DFT results

non-crystalline As–Te–Se (30 at.% As, 25 at.% Te and 45 at.% Se); r2SCAN with HSE06's shift (remark: a learned potential made the glass; this method failed a lab check: Tauc gap, between like materials); calculated Tauc-plot optical bandgap 1.128 eV
non-crystalline SiAlZnOx (Si:Al:Zn = 55:30:15); r2SCAN with HSE06's shift (remark: a learned potential made the glass); calculated Tauc-plot optical bandgap 4.965 eV; index of refraction (n) for 633 nm light 1.562
non-crystalline Ge–Si–Se (7 at.% Ge, 20 at.% Si and 73 at.% Se); r2SCAN with HSE06's shift (remark: a learned potential made the glass; this method failed a lab check: Tauc gap, between like materials); calculated Tauc-plot optical bandgap 1.773 eV
amorphous Al77B18Si5 oxide; r2SCAN with HSE06's shift (remark: a learned potential made the glass); calculated Tauc-plot optical bandgap 5.911 eV; index of refraction (n) for 633 nm light 1.646
amorphous Ge35Sn12S53; r2SCAN with HSE06's shift (remark: a learned potential made the glass; this method failed a lab check: Tauc gap, between like materials); calculated Tauc-plot optical bandgap 1.178 eV
non-crystalline Ge–Si–Te (36 at.% Ge, 27 at.% Si and 37 at.% Te); r2SCAN with HSE06's shift (remark: a learned potential made the glass; this method failed a lab check: Tauc gap, between like materials); calculated Tauc-plot optical bandgap 0.616 eV
non-crystalline Sb–Te–Se (36 at.% Sb, 38 at.% Te and 26 at.% Se); r2SCAN with HSE06's shift (remark: a learned potential made the glass; this method failed a lab check: Tauc gap, between like materials); calculated Tauc-plot optical bandgap 0.855 eV
non-crystalline SnSiZrInOx (Sn:Si:Zr:In = 42:24:20:14); r2SCAN with HSE06's shift (remark: a learned potential made the glass); calculated Tauc-plot optical bandgap 3.490 eV; index of refraction (n) for 633 nm light 1.958
non-crystalline Si-Ba-B-O-N (cation ratio Si:Ba:B = 57:27:16, N/(N+O) = 0.55); r2SCAN with HSE06's shift (remark: a learned potential made the glass); calculated Tauc-plot optical bandgap 4.621 eV; index of refraction (n) for 633 nm light 1.817
non-crystalline aluminum boron oxide (Al₀.₇B₀.₃O₁.₅); r2SCAN with HSE06's shift (remark: a learned potential made the glass); calculated Tauc-plot optical bandgap 6.245 eV; index of refraction (n) for 633 nm light 1.614
non-crystalline SiBAlOx (Si:B:Al = 55:36:9); r2SCAN with HSE06's shift (remark: a learned potential made the glass); calculated Tauc-plot optical bandgap 7.670 eV; index of refraction (n) for 633 nm light 1.483
non-crystalline Ge–Te–Se (34 at.% Ge, 40 at.% Te and 26 at.% Se); r2SCAN with HSE06's shift (remark: a learned potential made the glass; this method failed a lab check: Tauc gap, between like materials); calculated Tauc-plot optical bandgap 0.761 eV